First-principles data

orthorhombic Na₃PuO₆H₂ (Fdd2)
functional: r²SCAN
mean atomic volume: 12.5 A^3/atom

orthorhombic MgCs₂H₄ (Pnma)
functional: r²SCAN
electron DOS mass m_de: 1.4 m0
effective density of states in the conduction band at room temperature: 4.3e+19 per cm³
energy difference between the first and second conduction bands: 0.00 eV
valence-band hole effective mass: 2.8 m0
hole density-of-states effective mass: 7.6 m0
VB effective density of states at room temperature: 5.3e+20 per cm³

SrCu4Sb2 (R-3m)
functional: r²SCAN
Fermi-level DOS projected onto Sr 4d orbitals (per eV per Sr atom): 0.55
Fermi-level DOS projected onto Cu 3d orbitals (per eV per Cu atom): 0.077
Fermi-level DOS projected onto Sb 5s orbitals (per eV per Sb atom): 0.011
Fermi-level DOS projected onto Sb 5p orbitals (per eV per Sb atom): 0.29

monoclinic NpNa₂O₃ (C2/m)
functional: r2SCAN+U
energy above the convex hull: 0.0 meV atom⁻¹
volumetric mass density: 6.44 g/cm^3

orthorhombic Al₃AgCa₄ (Pmm2)
functional: r²SCAN
optical dielectric constant (real part, 633 nm): -8.3
imaginary part of the dielectric function at 633 nm: 12

rhombohedral Ga₃LiRb₂F₁₂ (R3̄m)
functional: HSE06
computed minimum direct band gap: 7.99 eV
computed energy gap including spin-orbit interaction: 7.86 eV

HfWGa (Pmmn)
functional: r²SCAN
mean atomic volume: 17.4 A^3/atom

triclinic C₁₇H₁₆ClN₂O₂P (P1̄)
functional: HSE06
computed minimum direct band gap: 3.79 eV
computed energy gap including spin-orbit interaction: 3.66 eV

orthorhombic AgTl₂CsBr₄ (Cmcm)
functional: r2SCAN+rVV10 shifted to the HSE06 gap
n_a(589 nm): 2.07
refractive index at 589 nm for light polarized along b: 2.07
refractive index n_c at 589 nm: 2.08

monoclinic Hg₅KCl₁₁ (C2/m)
functional: r2SCAN+rVV10
average Bader charge of K: 0.89 e
average Bader charge of Hg: 0.90 e
average Bader charge of Cl: -0.49 e

monoclinic MnSb₂O₆Se (C2/c)
functional: r2SCAN+U
principal EFG component V_zz at the Mn site: -10.5 ×10²¹ V/m²
quadrupole asymmetry parameter for manganese: 0.94
magnitude of C_Q(Mn): 84.0 MHz
highest NQR transition frequency for Mn: 22.4 MHz
principal EFG component V_zz at the Sb site: -33.9 ×10²¹ V/m²
quadrupole asymmetry parameter for antimony: 0.26

Cs2RbCu2F7 (I4/mmm)
functional: HSE06
computed minimum direct band gap: 3.83 eV

orthorhombic CuY₂KS₄ (Cmcm)
functional: GW (G0W0 from r2SCAN)
quasiparticle weight at the valence band maximum: 0.72
quasi-particle pole strength at the conduction band bottom: 0.79

tetragonal Al₄Au₃AgY₂ (P4̄m2)
functional: r²SCAN
formation enthalpy: -0.70 eV per atom

orthorhombic Pd₅IrTi₆ (Immm)
functional: r²SCAN
computed E_g: 0.00 eV

orthorhombic Nb₂ZrSb (Cmcm)
functional: r²SCAN
C44: 41.7 GPa
C55: 96.6 GPa
C66: 46.6 GPa